Formula; Symmetry; Theory; Calculated bandgap [eV]
C10H11ClN2O2S; P-1, no. 2; r2SCAN+rVV10; 3.15
K2InP2S7; C2/m, no. 12; HSE06; 3.00
Ba6Sr7; R-3m, no. 166; r2SCAN; 0.00
Tl2Cu3FeTe4; C222; HSE06; 0.59
CsAgNiCl6; P312, no. 149; HSE06; 1.41
LaAgSn; P-6m2, no. 187; HSE06; 0.00
BiFeO(AsO4); P-1, no. 2; HSE06; 2.73
BaSrPtO3; C2/m, no. 12; HSE06; 2.16
BaC2O2N2; R-3c, no. 167; HSE06; 6.00
PaOSeCl; R3m, no. 160; HSE06; 2.16
LiTlPbO4; Imma, no. 74; HSE06; 1.96
Ag2Rh3O8; C2/m; HSE06; 0.13
NaAsBr4; C2/c, no. 15; HSE06; 3.50
CH2N4; P1, no. 1; HSE06; 6.53
Ba2PuO3; Cmc21, no. 36; HSE06; 1.01
Ca4ScNb3N8; R-3m, no. 166; HSE06; 0.00
MgSnF6; P312, no. 149; r2SCAN; 6.13
Gd4Hf3O12; P-1, no. 2; HSE06; 6.06
Ba3Cu4Si2; C2/m, no. 12; r2SCAN; 0.00
Sr3CaO4; Pm-3m, no. 221; HSE06; 4.86
Al5S8; F-43m; HSE06; 0.00
Cs3In2Cl7; I4/mmm, no. 139; HSE06; 0.00
Ge3Sb4O12; I-43d; HSE06; 4.80
NaLaUS4; Imma, no. 74; r2SCAN+rVV10; 0.09
K4PaTa3O12; Im-3m, no. 229; r2SCAN; 3.19
C10H14BrN3O2; Cc, no. 9; HSE06; 3.56
C7H7LiO4; P21/c; r2SCAN+rVV10; 3.45
Ag2Te2S5; Ima2, no. 46; r2SCAN+rVV10; 0.54
pyroxmangite (MnSiO3); P-1; HSE06; 4.22
ZnMnIn4Se8; P-4; HSE06; 1.99
TiSbS2; C2/c; r2SCAN; 0.00
Ca2SiSe4; Ama2, no. 40; HSE06; 3.23